DFT results

lone W adatom on the Pt-alloyed Ta(110) surface, with Pt in 25% of top-layer sites; r2SCAN+rVV10 (remark: not checked against measurements; the added element's arrangement is assumed); minimum activation energy for surface diffusion by hopping: 1.768 eV; adatom–surface atom exchange barrier, E$_{ex}$: 1.215 eV
Re monomer on monolayer MoTe$_2$; rev-vdW-DF2 (remark: the same calculation in r2SCAN+rVV10 missed its lab check on barriers; the adatom is metastable, as it's lower once it enters or rearranges the surface; it may sink or react before it hops; assumes that the spin changes freely along the path); minimum activation energy for surface diffusion by hopping: 0.930 eV
a single Zn adatom on Mg(0001); RPBE (remark: the same calculation in r2SCAN+rVV10 missed its lab check on barriers); minimum activation energy for surface diffusion by hopping: 0.040 eV; adatom–surface atom exchange barrier, E$_{ex}$: 0.553 eV
W/TiN(111) (single adatom, 1 ML NH adsorbed at next-layer N sites); rev-vdW-DF2 (remark: the same calculation in r2SCAN+rVV10 missed its lab check on barriers; the adatom is metastable, as it's lower once it enters or rearranges the surface; it may sink or react before it hops; it has partly or wholly broken a bond of the surface; an idealized termination); minimum activation energy for surface diffusion by hopping: 1.705 eV
isolated Al atom on F–Si(111) with one F bonded to every outermost Si atom; PBEsol (remark: the same calculation in r2SCAN+rVV10 missed its lab check on barriers; an idealized termination); minimum activation energy for surface diffusion by hopping: 0.060 eV
individual Ti atom on an uncovered NiAl(110) substrate; RPBE (remark: the same calculation in r2SCAN+rVV10 missed its lab check on barriers); minimum activation energy for surface diffusion by hopping: 0.383 eV; hopping diffusion barrier along the second easiest direction: 0.591 eV
individual Cl atom on an uncovered MgO(100) substrate; PBEsol (remark: the same calculation in r2SCAN+rVV10 missed its lab check on barriers); minimum activation energy for surface diffusion by hopping: 0.226 eV
Al/W(110) (single adatom, 3% biaxial tensile strain); r2SCAN+rVV10 (remark: not checked against measurements); minimum activation energy for surface diffusion by hopping: 0.622 eV
isolated Na adatom on clean m-ZrO$_2$($\bar{1}$11); r2SCAN+rVV10 (remark: this method missed its lab check on barriers); minimum activation energy for surface diffusion by hopping: 0.507 eV; hopping diffusion barrier along the second easiest direction: 0.630 eV
a single Ru adatom on Ag(111) under 1.5% of biaxial tension; r2SCAN+rVV10 (remark: not checked against measurements); minimum activation energy for surface diffusion by hopping: 0.043 eV
single manganese adatom on copper (100) subjected to 3% in-plane biaxial compression; PBEsol (remark: not checked against measurements); minimum activation energy for surface diffusion by hopping: 0.455 eV
a single Ti adatom on Pd(111); r2SCAN+rVV10 (remark: this method missed its lab check on barriers; the slab's magnetism may be an artefact); minimum activation energy for surface diffusion by hopping: 0.160 eV
single C adatom on the Re(0001) surface; RPBE (remark: the same calculation in r2SCAN+rVV10 missed its lab check on barriers); minimum activation energy for surface diffusion by hopping: 0.434 eV
individual Mn atom on an uncovered RuAl(110) substrate; r2SCAN+rVV10 (remark: this method missed its lab check on barriers; the program warned about an electronic state; the slab's magnetism may be an artefact); minimum activation energy for surface diffusion by hopping: 0.585 eV
a single In adatom on bare AlN(10-10); PBEsol (remark: the same calculation in r2SCAN+rVV10 missed its lab check on barriers); minimum activation energy for surface diffusion by hopping: 0.081 eV; hopping diffusion barrier along the second easiest direction: 0.795 eV
single Y adatom on the Rh(110) surface; PBEsol (remark: the same calculation in r2SCAN+rVV10 missed its lab check on barriers); minimum activation energy for surface diffusion by hopping: 0.098 eV; hopping diffusion barrier along the second easiest direction: 1.253 eV; adatom–surface atom exchange barrier, E$_{ex}$: 0.662 eV
a single Zr adatom on bare wurtzite ZnO(10-10); HSE06//r2SCAN+rVV10 (remark: the same calculation in r2SCAN+rVV10 missed its lab check on barriers; the adatom is metastable, as it's lower once it enters or rearranges the surface; it may sink or react before it hops; the program warned about an electronic state); minimum activation energy for surface diffusion by hopping: 0.989 eV
single Na adatom on the Ti(0001) surface; RPBE (remark: the same calculation in r2SCAN+rVV10 missed its lab check on barriers; a barrier under about 0.01 eV isn't resolved); minimum activation energy for surface diffusion by hopping: 0.009 eV
Na/1T-PtSe$_2$ monolayer (single adatom); r2SCAN+rVV10 (remark: this method missed its lab check on barriers; may depend on the cell and k-mesh); minimum activation energy for surface diffusion by hopping: 0.112 eV
isolated Y atom on pristine Pnma-NiSi(010) (b < a, c); rev-vdW-DF2 (remark: the same calculation in r2SCAN+rVV10 missed its lab check on barriers; the adatom is metastable, as it's lower once it enters or rearranges the surface; it may sink or react before it hops; the thin slab distorts; the surface is metastable, as it has a lower form); minimum activation energy for surface diffusion by hopping: 1.300 eV
a single W adatom on Au(111) under 1.5% of biaxial tension; PBEsol (remark: not checked against measurements; the adatom is metastable, as it's lower once it enters or rearranges the surface); minimum activation energy for surface diffusion by hopping: 0.138 eV; adatom–surface atom exchange barrier, E$_{ex}$: 0.244 eV
single Au adatom on the Ru(10$\bar{1}$0) surface; r2SCAN+rVV10 (remark: this method missed its lab check on barriers; the slab's magnetism may be an artefact); minimum activation energy for surface diffusion by hopping: 0.219 eV; hopping diffusion barrier along the second easiest direction: 0.662 eV